At the SevenNet-l3i5 (machine-learned potential) level, the neutral V_Fe defect in FeSeS in No. 14 (vs. pure elements, 24 atoms/cell) shows a formation enthalpy of 2.2 eV. At the r2SCAN meta-GGA level, MnGaB in No. 65 shows an enthalpy of formation of -0.2 eV per atom. According to HSE06 hybrid DFT, the (010) surface of MgRhSi2 in Cmcm (8.9 Å film) has an electronic density of states near the Fermi level (within about 0.2 eV) of 0.269 states/eV per atom. At the GGA-PBEsol level, a (100) film of FeIrB (about 8 Å thick (on the ordered crystal's own axes), with Ru for the outermost Fe) shows a magnetic moment of 0.7 μ_B/atom.